When an adatom of hydrogen on the Al<sub>3</sub>Ta(110) surface terminated by aluminum atoms (the most weakly bound atom of an adsorbed layer of 10.0 H atoms/nm² (7 per cell), with the others left on the surface, most stable site) is calculated with rev-vdW-DF2, the maximum host-atom displacement induced by all H atoms in the cell is 0.19 Å and the total strain energy of the substrate in the simulation cell, arising from all its H atoms is 0.36 eV. When CH3CH2CH2CH2 adsorbed on Al/Rh-terminated RhAl(110) is calculated with rev-vdW-DF2 (remark: this method missed its lab check), the E<sub>form</sub> using CH<sub>4</sub> gas and H<sub>2</sub> gas as references is 2.25 eV. We ran HSE06 ΔSCF on r2SCAN+rVV10 geometries on an S atom (in CH3S; bonded to C, and to Si of the surface) of reacted MeSH (split into CH3S (on Si) and H (on Si)) on clean (100) surface of silicon with p(2×2) ordering of buckled dimers (coverage 0.85 per nm²) (remark: not checked against measurements; other products may be lower) and found that its core-level S 2p3/2 binding-energy shift (relative to S bonded to H and C in gaseous MeSH) is -2.20 eV. When a Si dangling bond (backed by three O) with added H near the interface of SiO2 on Si(001) (model 4) (3.8 Å into the amorphous SiO2 from interface 1) is calculated with r2SCAN (remark: one site in one model; a lower structure may be missing; the same calculation in HSE06 missed its lab check), the ΔE<sub>rxn</sub> for passivation (ref. molecular H<sub>2</sub>, E<sub>F</sub> at Si midgap, neg. = exothermic) is -1.47 eV. When hydroxylated rutile SnO2(110), with 4.7 terminal OH and 4.7 bridging OH per nm², after adsorbing 0.8 HCl per nm² (1.29 nm² cell) is calculated with r2SCAN+rVV10 (remark: from a provisional projection; sensitive to the slab's thickness), the mean ICOHP in the starting surface of the tin–oxygen back bonds that remain intact, surface Sn subsequently bonded to 1 added Cl is -4.54 eV and the mean ICOHP per intact Sn–O back bond in the modified surface, surface Sn carrying 1 added Cl is -4.63 eV. When O_i defect in amorphous In-Ga-Zn oxide, cation ratio In:Ga:Zn = 3:1:1 (at a site where it rests at charge 0 as a peroxide ion, with O bonded to Ga at 1.97 Å, In at 2.19 Å, and O bonded to Zn at 2.01 Å, In at 2.20 Å) is calculated with HSE06 (relaxed in HSE06) (remark: a learned potential made the glass; not checked against measurements, and a related check on crystals missed; one site in one model; a lower form of another sort isn't counted), the trap depth E<sub>c</sub> − E<sub>t</sub> (0/−) is -0.27 eV, the trap depth E<sub>c</sub> − E<sub>t</sub> (−/2−) is 1.11 eV, the trap level E<sub>t</sub> − E<sub>v</sub> (0/−) is 2.34 eV and the trap level E<sub>t</sub> − E<sub>v</sub> (−/2−) is 0.95 eV. When a surface Rh atom (bonded to 9 Rh, and to N of the adsorbate; 0.3 Å above the adsorbate-free surface's top heavy atom; one of 3 alike) beside intact adsorbed ZrCp(NMe2)3 on adsorbate-free Rh (111) facet (coverage 1.01 per nm²) is calculated with PBEsol ΔSCF on r2SCAN+rVV10 geometries (remark: its lab check passed, but had no case like this), the Rh 3d5/2 binding energy (referenced to the Fermi level, calibrated to one measured line) is 307.15 eV and the XPS chemical shift of Rh 3d5/2 from the substrate component is -0.07 eV. We ran ωB97M-V//ωB97X-D3(BJ) on gaseous c-Si5H10 (name: cyclopentasilane) and found that its cation relaxation energy (E<sub>relaxed</sub> − E<sub>neutral</sub> geometry) is -0.60 eV. We ran HSE06 on r2SCAN geometries on an O atom (bonded to 1 In, 2 Ga and 1 Zn; 2.83 Å from the defect) at an O vacancy holding one H (charge -1; as H on metal; the missing O was bonded to 3 Ga and 1 Zn; nearest metals Ga at 2.0 Å, Ga at 2.2 Å, Ga at 2.4 Å, Zn at 2.4 Å and Ga at 3.0 Å) in amorphous oxide with a metal composition of In:Ga:Zn = 1:3:2 (remark: such values missed their lab check; a learned potential made the glass; it may ionize in a larger cell; metals trap two of the electrons, and in HSE06 such forms are almost never as stable as charge +1; includes a lasting rearrangement of the glass) and found that its ¹⁷O quadrupolar coupling constant C_Q is 1.65 MHz. We ran r2SCAN-D4//ωB97X-D3(BJ) on the gas-phase dissociation Fe(CO)3(NMe3) → Fe(CO)2(NMe3) + CO (remark: not checked against measurements) and found that its ΔE<sub>diss</sub>(0 K) is 1.86 eV. When the 180° domain wall on (10-10) in wurtzite Al0.667Ga0.333N (the zigzag inversion boundary IDB*, one random arrangement of 216 sites) is calculated with r2SCAN+rVV10 (remark: not checked against measurements), the domain wall energy per unit area is 292 mJ/m² and the average domain wall migration barrier per unit area for a one-step advance of a flat wall is 586 mJ/m². When initially bare RuAl(110), after adsorbing 12.0 O per nm² (1.00 nm² cell) is calculated with r2SCAN+rVV10 (remark: a rebuilt layer, which a real surface needn't reach; from a provisional projection; r2SCAN+rVV10's magnetism here may be an artefact; this coverage is unstable against its neighbours, or a lower structure was missed), the mean ICOHP in the starting surface of the ruthenium–aluminum back bonds that remain intact, surface Ru subsequently bonded to 1 added O is -1.77 eV and the mean ICOHP per intact Ru–Al back bond in the modified surface, surface Ru carrying 1 added O is -1.47 eV. When an adlayer of cod on Si-terminated PtSi(011) (axes b < a < c) (1.58 nm² cell, cod: 1,5-cyclooctadiene) is calculated with rev-vdW-DF2, the work function at an adsorbate density of 3.2 nm⁻² is 3.88 eV and the average QTAIM (Bader) charge per adsorbate at 3.2 nm⁻² is -0.84 e. We ran HSE06 on V_O–2Cl complex near the interface of a-HfO<sub>2</sub> on a-In<sub>2</sub>O<sub>3</sub> (0.6 Å into the amorphous In2O3 from interface 1) (remark: one site in one model; a metastable level; includes a wider rearrangement of the stack; this method missed its lab check) and found that its Fermi level above the amorphous In<sub>2</sub>O<sub>3</sub> VBM at which charge states +1 and 0 have equal formation energy is 1.04 eV. When MoO2Cl2 adsorbed on a full inhibitor layer of phenol (bound by phenol → C6H5O* + ½ H2; 2.6 per nm²) on bare (110) face of molybdenum (1.54 nm² cell) is calculated with r2SCAN+rVV10, the nearest-neighbour distance from the molecule's O to surface Mo is 2.09 Å, the shortest molybdenum–carbon distance, from the molecule to an inhibitor is 2.16 Å, the z(Mo, precursor) − z(top heavy atom, undisturbed layer) is 1.3 Å and the Bader net charge of the adsorbate is -0.96 e. When an O atom (bonded to 3 Ga; 3.84 Å from the defect) at an O vacancy holding one H (charge +1; as H on metal; the missing O was bonded to 2 Ga and 1 Zn; nearest metals Ga at 1.8 Å, Zn at 2.0 Å, Ga at 2.8 Å, Zn at 3.2 Å and In at 3.3 Å) in amorphous InGaZnO<sub>4</sub> is calculated with HSE06 on r2SCAN geometries (remark: such values missed their lab check; a learned potential made the glass), the ¹⁷O quadrupolar coupling constant C_Q is 6.06 MHz. We ran RPBE//rev-vdW-DF2 on Ru(EtCp)(dmpd) adsorbed on Ru(10-15) precovered with 11.8 H per nm² (1.69 nm² cell, dmpd: 2,4-dimethylpentadienyl) (remark: the same calculation in rev-vdW-DF2 missed its lab check on clean surfaces) and found that its E<sub>ad</sub> (negative = bound) is 0.14 eV and its adsorption energy relative to that on the clean surface (positive = destabilized) is 1.68 eV. When aqueous [Ta(NO2)(OH)4(H2O)] (distorted octahedral, singlet, ligand bound by 1 O; ligand, in any protonation state: nitrite) is calculated with B3LYP-D4/C-PCM with no outer waters, the highest harmonic vibrational frequency is 3819 cm⁻¹. When the second transition state in the aqueous cleavage of the Ti-N bond of Ti(OOH)(OH)2-NHTi(OH)3 (a cluster model of titanium nitride in peroxide) by HF2⁻ (3 further explicit waters, etchant at 1 mol/L, a path on which the metal first binds the new group; at this point: Ti-F forms) is calculated with ωB97M-V/SMD//B3LYP-D4, the Ti-N Wiberg bond order (bond to the leaving group) is 0.37, the IAO atomic charge at the Ti centre is 1.39 e, the IAO partial charge of the leaving nitrogen atom is -0.94 e and the Wiberg bond order of the Ti–F bond being formed is 0.05. We ran r2SCAN on an O vacancy with added NH near the interface of amorphous SiO2 on amorphous InGaZnO4 (3.3 Å into the amorphous InGaZnO4 from interface 1) (remark: one site in one model; the passivant doesn't stay bonded at the defect; this method missed its lab check) and found that its O–H interatomic distance, q = +4 is 0.968 Å, its harmonic ν(O-H) at charge state +4 is 3737 cm⁻¹, its fundamental O-H stretch frequency (anharmonic), charge state +4 is 3569 cm⁻¹, its harmonic O-D stretch wavenumber at charge state +4 is 2721 cm⁻¹ and its ν<sub>anh</sub>(O-D), charge +4 is 2631 cm⁻¹. We ran rev-vdW-DF2//r2SCAN+rVV10 on (benzene)(1,3-cyclohexadiene)ruthenium adsorbed on amorphous HfO<sub>2</sub> with 6.7 OH/nm² (1.19 nm² cell) (remark: not checked against measurements; one patch of a glass that a learned potential made) and found that its ΔE<sub>ads</sub> for the molecularly adsorbed state (negative = stable) is -1.01 eV. When gaseous Ru(Me-amd)(CO)2 (name: dicarbonyl(N,N'-dimethylacetamidinato)ruthenium) is calculated with ωB97M-V//ωB97X-D3(BJ), the energy change on structural relaxation of the anion after vertical electron attachment is -0.17 eV. We ran r2SCAN+rVV10 on the ligand transfer F* + Al(CH3)3 → CH3* + AlF(CH3)2, which hands CH3 to the added Zr atom (originally bonded to 6 F) on β-phase ZrF<sub>4</sub>(100) with a single added ZrF<sub>4</sub> unit (1.54 nm² cell) and found that its ZPE correction to E<sub>a</sub> (from the adsorbed state) is -0.03 eV, its difference in zero-point vibrational energy between the transition state and the separated reactants is 0.02 eV and its zero-point correction to the adsorption energy before reaction is 0.06 eV. We ran ωB97X-D3(BJ) on the gas-phase reaction SiCl3(CH2CH2CH3) + SiF(OSiH3)3 → SiFCl2(CH2CH2CH3) + SiCl(OSiH3)3 (second reactant: a molecular model of a fluoride; surface modeled: silica) and found that its Si–Cl interatomic distance for the bond that reacts in the first reactant is 2.04 Å, its Mayer bond order of the first reactant's reacting silicon–chlorine bond is 1.20, its Si partial charge in the first reactant (Hirshfeld scheme) is 0.36 e, its R_Si–F (reacting bond in reactant 2) is 1.58 Å, its second-reactant Mayer bond order for the Si–F bond that undergoes reaction is 1.22 and its q<sub>Hirshfeld</sub>(Si) at the reaction site in reactant 2 is 0.63 e. We ran B2GP-PLYP-D3(BJ)//ωB97X-D3(BJ) on the gas-phase dissociative ionization e⁻ + RuO2(OH) → RuO2 + OH⁺ + 2 e⁻ (remark: not checked against measurements) and found that its thermochemical threshold E<sub>th</sub>(0 K) is 16.26 eV. We ran B2GP-PLYP-D3(BJ)//ωB97X-D3(BJ) on the gas-phase dissociative ionization e⁻ + ZnMeBr → ZnMe⁺ + Br + 2 e⁻ (remark: not checked against measurements) and found that its thermochemical threshold E<sub>th</sub>(0 K) is 11.32 eV. We ran ωB97M-V/SMD//B3LYP-D4 with no outer waters on the aqueous conversion of [Fe(C3H5NO2S)(H2O)3]⁺ (octahedral, sextet, ligand bound by 1 amine N, 1 carboxyl O and 1 thiol S) to [Fe(C3H6NO2S)(OH)(H2O)2]⁺ (trigonal bipyramidal, sextet, ligand bound by 1 carboxyl O and 1 thiol S, protonated at amine N) (balanced by liquid water; ligand, in any protonation state: L-cysteinate) (remark: not checked against measurements; a ligand is largely a radical, so the oxidation state is only formal) and found that its standard free energy change ΔG° at 25 °C is 21.8 kJ/mol. When the gas-phase electron-impact dissociative ionization e + RhH(CO)<sub>3</sub> → Rh(CO)<sub>3</sub>⁺ + H + 2e is calculated with CCSD(T)//ωB97X-D3(BJ) (remark: not checked against measurements), the thermochemical threshold E<sub>th</sub>(0 K) is 10.48 eV. We ran ωB97M-V/SMD//B3LYP-D4 on the aqueous cleavage of the Si-N bond of Si(NHSiH3)3-NH2 (a cluster model of silicon nitride) by HF with HCl (3 further explicit waters, etchant at 1 mol/L, its parts already together, associative path) (remark: this method missed its lab check; ωB97M-V's Si-N barriers are far below those from measured etch rates) and found that its activation free energy at 25 °C (largest rise from the reactants or any earlier minimum) is 36.4 kJ/mol and its log10 of the per-bond transition state theory rate in s⁻¹ at 25 °C with 1 M preformed etchant complex is 6.4. When the reaction Si-O + H2O → Si-OH + H-O of one molecule with one Si-O bond in amorphous Al2SiO5 (at one 1.57 Å bond picked for a low transition state, with the attacked Si bonded to 4 O, and the leaving O to 1 Si and 1 Al at an angle of 147° to the bond) is calculated with r2SCAN+rVV10 (remark: a learned potential made the glass; other bonds change too; the attacked bond doesn't fully break), the zero-point energy correction to the transition-state energy relative to the free gas and the empty glass is 0.10 eV and the ZPE correction to ΔE<sub>rxn</sub> (relative to the separated gas molecule and glass) is 0.11 eV. We ran PBEsol on the band of the symmetric N-H stretch of weakly hydrogen-bonded NH2 bonded to Si (the lower in wavenumber of 2 such; 4 modes per cell) at the reacting site before the step N-H* + HfCl4 → N-HfCl3* + HCl on α-cristobalite SiO2(101) with 4.9 NH2 per nm² (1.6 nm² cell) (remark: such values missed their lab check in r2SCAN+rVV10; one of several forms of this termination) and found that its intensity-weighted band centre (harmonic) is 3250 cm⁻¹. We ran RPBE ΔSCF on r2SCAN+rVV10 geometries on a surface Ni atom (bonded to 5 Si, and to Al of the adsorbate; 0.1 Å below the adsorbate-free surface's top heavy atom) beside reacted AlMe3 (split into C2H6Al (on Ni and Si) and CH3 (on Si)) on bare NiSi(010), in the setting Pnma, whose b is the shortest axis (coverage 0.89 per nm²) (remark: its lab check passed, but had no case like this; the thin slab distorts; the surface is metastable, as it has a lower form; its calibration, in a metal, may not carry over; other products may be lower) and found that its Ni 2p3/2 binding energy (referenced to the Fermi level, calibrated to one measured line) is 853.11 eV.